amorphous Ga-Zn oxide (Ga:Zn = 5:1), 14 O atoms (those within 4 Å of the defect) at an O vacancy (charge +2; the missing O was bonded to 2 Ga and 2 Zn; nearest metals Ga at 2.2 Å, Ga at 2.4 Å, Zn at 2.5 Å, Zn at 2.7 Å and Ga at 3.0 Å) | r²SCAN (remark: not checked against measurements; a learned potential made the glass; includes a lasting rearrangement of the glass; without the cell's charged background, about 0.2 eV higher per unit of positive charge) | mean initial-state O 1s binding-energy shift (relative to the same atoms without the defect) 0.39 eV
the reactant complex of the gas-phase ligand exchange TiF4 + SiH3N(CH3)2 → Ti(N(CH3)2)F3 + SiH3F, singlet | ωB97X-D3(BJ) | Ti-F distance (bond that the reaction breaks) 1.78 Å | Ti-F Mayer bond order (bond that the reaction breaks) 0.89 | Si-N distance (bond that the reaction breaks) 1.79 Å | Si-N Mayer bond order (bond that the reaction breaks) 0.87 | Ti-N distance (bond that the reaction forms) 2.31 Å | Ti-N Mayer bond order (bond that the reaction forms) 0.37
the Σ51 (772)[1-10] symmetric tilt grain boundary in bcc Mo | RPBE (remark: the same calculation in r2SCAN missed its lab check) | grain boundary energy 1.823 J/m²
clean W(110), reaction [S]* + Mo(PhEt)2 → [S]Mo(PhEt)* + PhEt (Mo(PhEt)2 = bis(ethylbenzene)molybdenum) at a full inhibitor layer of butanethiol (bound by BuSH → C4H9* + S* + ½ H2; 2.7 per nm²), 1.48 nm² supercell | rev-vdW-DF2//r2SCAN+rVV10 (remark: not checked against measurements; a structure isn't fully relaxed) | reaction energy (from the separated reactants to the separated products) 1.39 eV
diamond cubic Si (space group Fd-3m), interstitial Ir, in its lowest form at each charge | r²SCAN (remark: the spin is unsure) | lowest principal value of the elastic dipole (positive if it expands the crystal) (charge +1, Fermi level at the valence band top) 3.0 eV | middle principal value of the elastic dipole (positive if it expands the crystal) (charge +1, Fermi level at the valence band top) 7.3 eV | highest principal value of the elastic dipole (positive if it expands the crystal) (charge +1, Fermi level at the valence band top) 14.4 eV
reduced-density amorphous InGaZnO4 (ρ = 5.24 g cm⁻³), O atom (bonded to 2 Ga and 1 Zn; 3.05 Å from the defect) at an O vacancy (charge 0; the missing O was bonded to 1 In, 1 Ga and 1 Zn; nearest metals Zn at 1.7 Å, In at 1.7 Å, Ga at 2.8 Å, In at 3.1 Å and Ga at 3.3 Å) | HSE06 on r2SCAN geometries (remark: such values missed their lab check; a learned potential made the glass) | quadrupole coupling C_Q of ¹⁷O 5.27 MHz
cubic copper (Cu) (space group #225), iron on a copper site at a coherent twin boundary (CTB) on (111) | r²SCAN (remark: this method missed its lab check; an electronic state is unsure) | change in the fault energy per 1% of sites (estimated for a dilute random solution) 1.3 mJ/m²
wurtzite gallium nitride (space group #186), Ga vacancy defect neighboring interstitial H, charge +1, spin 3/2, about Cs symmetry, nucleus: Ga with 4 N at 1.93 to 1.94 Å, 1.94 Å from the atom with the most spin, mean of 2 alike, the lower in isotropic coupling's size of 2 such | PBEsol on HSE06 geometries (remark: a state with opposed spins is lower; the ground state is unsure; the isotropic part lacks core polarization) | isotropic ⁶⁹Ga hyperfine coupling a -29.1 MHz | axial ⁶⁹Ga hyperfine coupling b (A∥ = a + 2b) -0.61 MHz
4H-silicon carbide, substitutional Cu impurity at the Si site, 4H polytype, 1×10²⁰ cm⁻³ neutral defects on hexagonal Si sites, 3 unpaired electrons each | HSE06 (partly with r2SCAN force constants) + T-matrix and Boltzmann transport (remark: the same calculation in r2SCAN missed its lab check; leaves out scattering by the defect's spin or reorientation; from a small supercell, whose images affect the defect strongly) | mean phonon-defect scattering rate from the mass change alone (2 THz) 0.13 ns⁻¹ | mean phonon-defect scattering rate from the mass change alone (3 THz) 0.76 ns⁻¹ | mean phonon-defect scattering rate from the mass change alone (4 THz) 3.2 ns⁻¹ | mean phonon-defect scattering rate from the mass change alone (6 THz) 47 ns⁻¹ | mean phonon-defect scattering rate from the mass change alone (8 THz) 120 ns⁻¹ | mean phonon-defect scattering rate from the mass change alone (12 THz) 52 ns⁻¹
amorphous Al2O3 with 7.2 OH per nm², full inhibitor layer of bis(dimethylamino)dimethylsilane (bound by SiMe2(NMe2)2 + H* → SiC4H12N* + C2H7N), 1.11 nm² cell, 1.8 molecules per nm² | optB88-vdW//r2SCAN+rVV10 (remark: r2SCAN+rVV10 missed its lab check on layers' densities and losses; one patch of a glass that a learned potential made; the full layer is bonded otherwise than a lone molecule; the slab has a lower form) | mean reaction energy per molecule -1.42 eV | reaction energy of putting back the most weakly held molecule -1.44 eV
gadolinium- and titanium-doped Pca2_1 Hf0.5Zr0.5O2 with the two dopants on 12.5% and 6.25% of the cation sites respectively and 3.12% of the O sites vacant for charge compensation, cell and ions relaxed to zero stress, single Hf13Zr13Gd4Ti2O62 SQS cell, single-domain state, 1 along the long axis, 3 along P measured from the fluorite phase | r²SCAN (remark: not checked against measurements; the polar phase is strongly distorted) | piezoelectric constant e33 -0.63 C/m² | piezoelectric constant e31 -0.80 C/m² | piezoelectric constant e32 -0.62 C/m² | piezoelectric constant e15 0.01 C/m² | piezoelectric constant e24 0.71 C/m²
gaseous Al(tBu)Cl2⁺, doublet, cation of: (tert-butyl)dichloroaluminium | ωB97X-D3(BJ) | Hirshfeld charge on the Al atom 0.62 e | Hirshfeld charge on the tert-butyl ligand 0.57 e | Hirshfeld charge on each Cl atom -0.09 e | Hirshfeld spin population on the Al atom 0.14 | Hirshfeld spin population on the tert-butyl ligand 0.80 | Hirshfeld spin population on each Cl atom 0.03